Simulation summary

When CH$_{4}$ on the Si/Ti-terminated C54 TiSi$_{2}$(131) surface (a < b < c setting) is calculated with detailed balance with unit sticking on rev-vdW-DF2 (remark: this method missed its lab check on binding energies), the log10 of the desorption rate constant in s⁻¹ (200 °C) is 9.9, the log10 of the desorption rate constant in s⁻¹ (300 °C) is 10.6 and the log10 of the desorption rate constant in s⁻¹ (400 °C) is 11.0.

When MoF$_{5}$/Mo(321) is calculated with detailed balance with unit sticking on rev-vdW-DF2 (remark: this method missed its lab check on binding energies; some starts fell apart, so it may be short-lived), the log10 of the desorption rate constant in s⁻¹ (200 °C) is -31.0, the log10 of the desorption rate constant in s⁻¹ (300 °C) is -22.4 and the log10 of the desorption rate constant in s⁻¹ (400 °C) is -16.4.

We ran detailed balance with unit sticking on rev-vdW-DF2 on WCl4 adsorbed on W(110) (remark: this method missed its lab check on binding energies) and found that its log10 of the desorption rate constant in s⁻¹ (200 °C) is -38.6, its log10 of the desorption rate constant in s⁻¹ (300 °C) is -28.6 and its log10 of the desorption rate constant in s⁻¹ (400 °C) is -21.7.

We ran detailed balance with unit sticking on RPBE//rev-vdW-DF2 on Br* on Si-terminated tetragonal MoSi$_{2}$(112) (remark: the same calculation in rev-vdW-DF2 missed its lab check on binding energies) and found that its log10 of the desorption rate constant in s⁻¹ (200 °C) is -16.5, its log10 of the desorption rate constant in s⁻¹ (300 °C) is -11.2 and its log10 of the desorption rate constant in s⁻¹ (400 °C) is -7.5.

We ran detailed balance with unit sticking on rev-vdW-DF2 on CH3CHCH2 adsorbed on Ir(111) (remark: this method missed its lab check on binding energies) and found that its log10 of the desorption rate constant in s⁻¹ (200 °C) is 3.8, its log10 of the desorption rate constant in s⁻¹ (300 °C) is 6.1 and its log10 of the desorption rate constant in s⁻¹ (400 °C) is 7.8.

When SiClI$_{3}$ adsorbed on Ni-terminated δ-Ni$_{2}$Si(100) (axes b < a < c) is calculated with detailed balance with unit sticking on r2SCAN+rVV10//rev-vdW-DF2 (remark: the same calculation in rev-vdW-DF2 missed its lab check on binding energies; some starts fell apart, so it may be short-lived), the log10 of the desorption rate constant in s⁻¹ (200 °C) is -3.8, the log10 of the desorption rate constant in s⁻¹ (300 °C) is -0.2 and the log10 of the desorption rate constant in s⁻¹ (400 °C) is 2.3.

We ran detailed balance with unit sticking on r2SCAN+rVV10//rev-vdW-DF2 on RhF$_{3}$* on the Si-terminated RhSi(011) surface (MnP structure type, axes b < a < c) (remark: the same calculation in rev-vdW-DF2 missed its lab check on binding energies) and found that its log10 of the desorption rate constant in s⁻¹ (200 °C) is -39.5, its log10 of the desorption rate constant in s⁻¹ (300 °C) is -29.5 and its log10 of the desorption rate constant in s⁻¹ (400 °C) is -22.5.

When HCHO adsorbed on Ni/Si-terminated NiSi(111) is calculated with detailed balance with unit sticking on rev-vdW-DF2 (remark: this method missed its lab check on binding energies), the log10 of the desorption rate constant in s⁻¹ (200 °C) is -5.5, the log10 of the desorption rate constant in s⁻¹ (300 °C) is -1.5 and the log10 of the desorption rate constant in s⁻¹ (400 °C) is 1.2.